Within r2SCAN meta-GGA, a Zn substitutional on In in La3InGe (Fmmm) (1-in-6 replacement) is found to have an a-axis length of 7.383 Å, a b of 9.624 Å, a lattice parameter c of 16.71 Å, an average distance from the dopant site to its nearest neighbor of 2.752 Å and a change in cell volume per atom of -1.026 %.
An In substitutional on Ga in Sr3Ga3Si2SbO14 (P321) (1-in-6 replacement) was studied in HSE06 hybrid DFT, where its a-axis length equals 8.327 Å, its lattice parameter c equals 5.140 Å, its avg. dopant–NN distance (4 neighbors) equals 2.049 Å and its change in cell volume per atom equals 1.741 %.
Within r2SCAN meta-GGA, O substituting for F in BaRhF6 (R-3m) (16.7% O) is found to have an a-axis length of 7.508 Å, a lattice parameter c of 7.223 Å, an average distance from the dopant site to its nearest neighbor of 1.736 Å and a change in cell volume per atom of 0.527 %.
Within r2SCAN meta-GGA, Sc5SnBi4 (I4/m) is found to have an a-axis length of 9.471 Å and a lattice parameter c of 5.987 Å.
P substituting for S (next to 3 Re) in Re3SnS4Te4 (R3m) (1 in 16) was studied in r2SCAN meta-GGA, where its a-axis length equals 7.080 Å, its lattice parameter c equals 20.75 Å, its avg. dopant–NN distance (3 neighbors) equals 2.376 Å and its change in cell volume per atom equals 0.072 %.
Within r2SCAN meta-GGA, an Y substitutional on Ba in tetragonal perovskite BaTiO3 (1-in-8 replacement) is found to have an a-axis length of 3.978 Å, a lattice parameter c of 4.014 Å, an avg. dopant–NN distance (12 neighbors) of 2.771 Å and a change in cell volume per atom of -2.127 %.
Within r2SCAN meta-GGA, an As substitutional on Al in tau-MnAl (1-in-16 replacement) is found to have an a-axis length of 2.703 Å, a lattice parameter c of 3.676 Å, an avg. dopant–NN distance (12 neighbors) of 2.676 Å and a change in cell volume per atom of 0.178 %.
MgNi5P2 (Immm) was studied in r2SCAN meta-GGA, where its a-axis length equals 3.451 Å, its b equals 6.379 Å, its lattice parameter c equals 8.788 Å, its density equals 6.519 g cm⁻³, its average nearest-neighbour interatomic distance equals 2.230 Å and its avg. distance from P to its 7 NNs equals 2.237 Å.
An I substitutional on S (site 2 of 4) in HfZr3S8 (P2/m) (1-in-24 replacement) was studied in r2SCAN+D3(BJ), where its a-axis length equals 8.697 Å, its b equals 3.665 Å, its lattice parameter c equals 8.750 Å, its avg. dopant–NN distance (3 neighbors) equals 2.972 Å and its change in cell volume per atom equals 2.196 %.
Within r2SCAN+D3(BJ), a Zn substitutional on In (site 5 of 5) in In5Ga3Se8 (P3m1) (1-in-15 replacement) is found to have an a-axis length of 3.922 Å, a lattice parameter c of 32.66 Å, an avg. dopant–NN distance (4 neighbors) of 2.482 Å and a change in cell volume per atom of -1.488 %.
Within r2SCAN meta-GGA, a Pb substitutional on Al (site 1 of 6) in RuCu3Al6 (P3m1) (1-in-18 replacement) is found to have an a-axis length of 4.153 Å, a lattice parameter c of 10.18 Å, an avg. dopant–NN distance (11 neighbors) of 2.871 Å and a change in cell volume per atom of 2.502 %.
Within r2SCAN meta-GGA, Ga2AsSb (P21) is found to have an a-axis length of 4.045 Å, a b of 7.494 Å, a lattice parameter c of 5.843 Å, a density of 6.636 g cm⁻³, an average nearest-neighbour interatomic distance of 2.658 Å and a cell angle beta (conventional cell) of 108.3 deg.
NbMnRh6 (P4/mmm) was studied in r2SCAN meta-GGA, where its a-axis length equals 5.432 Å and its lattice parameter c equals 3.834 Å.
Within r2SCAN meta-GGA, V substituting for Mg in MgGeP2 (I-42d) (1 in 8) is found to have an a-axis length of 5.747 Å, a lattice parameter c of 10.57 Å, an avg. dopant–NN distance (4 neighbors) of 2.427 Å and a change in cell volume per atom of -0.704 %.
Within HSE06 hybrid DFT, CuAu-ordered CuAlS2 is found to have an a-axis length of 3.713 Å and a lattice parameter c of 5.401 Å.
A Pb substitutional on Sn (site 2 of 2) in SnF3 (Fm-3m) (1-in-8 replacement) was studied in DFT (PBEsol), where its a-axis length equals 8.726 Å, its avg. dopant–NN distance (6 neighbors) equals 2.392 Å and its change in cell volume per atom equals 1.209 %.
Within HSE06 hybrid DFT, a P substitutional on Cu in 2H-YCuO2 (P63/mmc) (1-in-8 replacement) is found to have an a-axis length of 3.529 Å, a lattice parameter c of 11.42 Å, an avg. dopant–NN distance (2 neighbors) of 1.865 Å and a change in cell volume per atom of 0.465 %.
Hg6S2Se3Te (P-4m2) was studied in r2SCAN meta-GGA, where its a-axis length equals 4.380 Å and its lattice parameter c equals 18.38 Å.
Within r2SCAN meta-GGA, a K substitutional on Ta in WC-type TaN (1-in-18 replacement) is found to have an a-axis length of 2.961 Å, a lattice parameter c of 2.884 Å, an avg. dopant–NN distance (6 neighbors) of 2.397 Å and a change in cell volume per atom of 1.661 %.
1T-TaS2 was studied in r2SCAN+rVV10, where its a-axis length equals 3.366 Å and its lattice parameter c equals 5.943 Å. Experiment gives it a = 3.36, c = 5.9 Å (1T, 298 K, powder X-ray diffraction).
A Zn substitutional on Cu in YbCuBi (Cmc21) (1-in-8 replacement) was studied in r2SCAN meta-GGA, where its a-axis length equals 4.639 Å, its b equals 8.040 Å, its lattice parameter c equals 7.506 Å, its avg. dopant–NN distance (7 neighbors) equals 2.981 Å and its change in cell volume per atom equals 0.903 %.
Within r2SCAN meta-GGA, La2Mn2CGe2 (C2/m) is found to have an a-axis length of 11.23 Å, a b of 4.104 Å and a lattice parameter c of 7.297 Å.
Si substituting for Bi in tetragonal zircon BiVO4 (I41/amd) (1 in 6) was studied in r2SCAN meta-GGA, where its a-axis length equals 7.340 Å, its lattice parameter c equals 6.339 Å and its change in cell volume per atom equals -1.367 %.
CoPt2Cu (R-3m) was studied in r2SCAN meta-GGA, where its a-axis length equals 2.709 Å, its lattice parameter c equals 25.58 Å, its density equals 15.70 g cm⁻³, its average nearest-neighbour interatomic distance equals 2.635 Å and its closest atom–atom distance equals 2.626 Å.
Within r2SCAN meta-GGA, Mo substituting for Si in tetragonal SiS2 (I-42d) (1 in 8) is found to have an a-axis length of 5.551 Å, a lattice parameter c of 8.938 Å, an avg. dopant–NN distance (4 neighbors) of 2.252 Å and a change in cell volume per atom of 3.016 %.
A Si substitutional on Ga in Be2CuGaS4 (I-42m) (1-in-4 replacement) was studied in r2SCAN meta-GGA, where its a-axis length equals 5.074 Å, its lattice parameter c equals 10.25 Å, its avg. dopant–NN distance (4 neighbors) equals 2.307 Å and its change in cell volume per atom equals 0.242 %.
A (110) slab of VRu (thickness ≈ 13 Å) was studied in DFT (PBEsol), where its a-axis length equals 2.971 Å, its b equals 4.201 Å, its average nearest-neighbour interatomic distance equals 2.517 Å and its z_max − z_min of the atomic positions equals 10.64 Å.
Within r2SCAN meta-GGA, ZnIn2GeO6 (R3) is found to have an a-axis length of 5.272 Å and a lattice parameter c of 13.93 Å.
Within r2SCAN meta-GGA, Ge substituting for P (site 1 of 3) in Ga2Al6N5P3 (Cm) (1 in 9) is found to have an a-axis length of 5.813 Å, a b of 3.357 Å, a lattice parameter c of 22.89 Å, an avg. dopant–NN distance (4 neighbors) of 2.314 Å and a change in cell volume per atom of 0.132 %.
In6Al2P5Sb3 (Pm) was studied in r2SCAN meta-GGA, where its a-axis length equals 7.390 Å, its b equals 4.268 Å and its lattice parameter c equals 14.22 Å.
In substituting for Pt in TiPtSe3Te (P3m1) (1 in 4) was studied in r2SCAN+D3(BJ), where its a-axis length equals 3.715 Å, its lattice parameter c equals 11.89 Å, its avg. dopant–NN distance (6 neighbors) equals 2.780 Å and its change in cell volume per atom equals 3.178 %.
Cd substituting for Ga (9-fold site) in YPd6Ga4 (P-6m2) (1 in 12) was studied in r2SCAN meta-GGA, where its a-axis length equals 7.330 Å, its lattice parameter c equals 3.888 Å, its avg. dopant–NN distance (9 neighbors) equals 2.693 Å and its change in cell volume per atom equals 1.525 %.